First-principles data

Task: estimate the ωB97M-V//r²SCAN+rVV10 result for TiCl<sub>4</sub> adsorbed on the hydroxylated monoclinic HfO<sub>2</sub> (001) surface (7.6 bridging OH/nm²) (undissociated, 0.95 molecules/nm²) (remark: not checked against measurements).
Answer: E<sub>slab</sub>+ads − E<sub>slab</sub> − E<sub>ads</sub>,free -2.30 eV

Q: What does r²SCAN+rVV10 give for atomic F adsorbed on bare bixbyite In2O3(111) (coverage 0.56 per nm²) (remark: not checked against measurements)?
A: The E<sub>slab</sub>+ads − E<sub>slab</sub> − E<sub>ads</sub>,free is -2.92 eV and the E<sub>ads</sub> (vs. ½ F<sub>2</sub>) is -2.06 eV.

Q: What does optB88-vdW//rev-vdW-DF2 give for chd adsorbed on Si-terminated tetragonal MoSi2(112) (chd: 1,3-cyclohexadiene) (remark: the same calculation in rev-vdW-DF2 missed its lab check)?
A: The chemisorption or physisorption energy (negative if bound) is -2.01 eV and the formation energy relative to CH<sub>4</sub>(g) and H<sub>2</sub>(g) is 4.49 eV.

Task: estimate the rev-vdW-DF2 result for Hacac/Co(0001) (Hacac: acetylacetone (enol)) (remark: this method missed its lab check).
Answer: chemisorption or physisorption energy (negative if bound) -1.14 eV and formation energy taking CH<sub>4</sub>(g), H<sub>2</sub>O(g) and H<sub>2</sub>(g) as reference states 4.16 eV

Task: estimate the r²SCAN+rVV10 result for NH<sub>3</sub> on clean Ge(100)-p(2×2) with buckled dimers (undissociated, 0.78 molecules/nm²) (remark: this method missed its lab check).
Answer: E<sub>slab</sub>+ads − E<sub>slab</sub> − E<sub>ads</sub>,free -1.23 eV

Q: What does vdW-DF2 give for BF<sub>3</sub>/Rh(111), clean surface (undissociated, 1.01 molecules/nm²) (remark: the same calculation in r2SCAN+rVV10 missed its lab check)?
A: The E<sub>slab</sub>+ads − E<sub>slab</sub> − E<sub>ads</sub>,free is -0.21 eV.

Q: What does rev-vdW-DF2//r²SCAN+rVV10 give for HF adsorbed on Si(110), with one H on each top Si atom (coverage 0.80 per nm², intact) (remark: not checked against measurements)?
A: The E<sub>slab</sub>+ads − E<sub>slab</sub> − E<sub>ads</sub>,free is -0.13 eV.

Task: estimate the RPBE-D3//r²SCAN+rVV10 result for HF adsorbed on hydroxylated MgO(111), with 13.1 bridging OH per nm² (undissociated, 1.09 molecules/nm²) (remark: not checked against measurements; at best metastable, as a reacted form is lower in r2SCAN+rVV10).
Answer: E<sub>slab</sub>+ads − E<sub>slab</sub> − E<sub>ads</sub>,free -0.87 eV

Task: estimate the RPBE-D3//r²SCAN+rVV10 result for H2S adsorbed on bare GaAs(110) (coverage 0.74 per nm², intact) (remark: the same calculation in r2SCAN+rVV10 missed its lab check).
Answer: E<sub>slab</sub>+ads − E<sub>slab</sub> − E<sub>ads</sub>,free -0.71 eV

Task: estimate the r²SCAN+rVV10 result for (2,4-dimethylpentadienyl)(ethylcyclopentadienyl)ruthenium adsorbed on hydroxylated anatase TiO2(001), with 4.7 terminal OH per nm² (coverage 0.78 per nm², intact) (remark: not checked against measurements; the real surface's reconstruction is left out).
Answer: E<sub>slab</sub>+ads − E<sub>slab</sub> − E<sub>ads</sub>,free -1.15 eV

Q: What does HSE06-D3//r²SCAN+rVV10 give for VOCl3 adsorbed on α-cristobalite SiO2(101) with 4.9 single silanols per nm² (coverage 0.61 per nm², intact) (remark: the same calculation in r2SCAN+rVV10 missed its lab check)?
A: The E<sub>slab</sub>+ads − E<sub>slab</sub> − E<sub>ads</sub>,free is -0.56 eV.

Q: What does optB88-vdW//rev-vdW-DF2 give for Mo(111) with adsorbed CH<sub>2</sub>NH (remark: the same calculation in rev-vdW-DF2 missed its lab check)?
A: The chemisorption or physisorption energy (negative if bound) is -2.33 eV and the formation energy taking CH<sub>4</sub>(g), NH<sub>3</sub>(g) and H<sub>2</sub>(g) as reference states is 0.01 eV.